First-principles data

[PBEsol] hexagonal CuInTb (No. 189), -1.5% (0001) biaxial strain (remark: doubtful): E(ε) − E(0) = 2.885 meV/atom
[PBEsol] La2Si2O7 (Fd-3m), -2.4% uniaxial strain along [001]: E(ε) − E(0) = 4.645 meV/atom, axial stress under uniaxial loading (tensile positive) = -5.294 GPa
[PBE] Ba2ZnBi2 (Ibam), -3% biaxial strain in the (010) plane: E(ε) − E(0) = 15.39 meV/atom, avg. in-plane stress (+ = tension) = -2.252 GPa
[LDA] trigonal ordered Ga₀.₅Al₀.₅N (No. 156), uniaxially strained by -2.25% along [11-20]: E(ε) − E(0) = 5.637 meV/atom, axial stress under uniaxial loading (tensile positive) = -7.470 GPa
[MACE-MPA-0 (machine-learned potential)] orthorhombic CuO₆Sr₂Tl₂ (No. 64), ε = -2.4% along [010], all other strain components zero: E(ε) − E(0) = 3.530 meV/atom, axial stress under uniaxial loading (tensile positive) = -3.235 GPa
[PET-OMat-S (machine-learned potential)] otavite (CdCO3) (R-3c), -3.6% biaxial strain in the (10-10) plane: E(ε) − E(0) = 12.33 meV/atom, avg. in-plane stress (+ = tension) = -4.596 GPa
[SevenNet-l3i5 (machine-learned potential)] trigonal CrHf₃Mo₂N₆ (No. 156), uniaxially strained by +2% along [11-20] (remark: not the ground state): E(ε) − E(0) = 3.305 meV/atom, axial stress under uniaxial loading (tensile positive) = 4.837 GPa
[MACE-MPA-0 (machine-learned potential)] Ga3AlO6 (R3), +2% biaxial strain in the (0001) plane, other dimensions held: E(ε) − E(0) = 12.38 meV/atom, avg. in-plane stress (+ = tension) = 9.781 GPa
[PBEsol] tetragonal ordered AlP₀.₅As₀.₅ (No. 115), sheared by +1.8% between the [100] and [001] axes: E(ε) − E(0) = 1.205 meV/atom, shear stress σ_s = 0.985 GPa
[PET-MAD-S 1.6 (machine-learned potential)] rock-salt scandium nitride, +2% (111) biaxial strain: E(ε) − E(0) = 12.80 meV/atom, avg. in-plane stress (+ = tension) = 8.834 GPa
[PBEsol] tetragonal ordered InP₀.₈Sb₀.₂ (No. 119), uniaxially strained by -2% along [100]: E(ε) − E(0) = 2.741 meV/atom, axial stress under uniaxial loading (tensile positive) = -1.630 GPa
[EAM (force field)] tetragonal Al₂Cu (No. 139), ε = +2% along [100], all other strain components zero: E(ε) − E(0) = 5.046 meV/atom, axial stress under uniaxial loading (tensile positive) = 5.875 GPa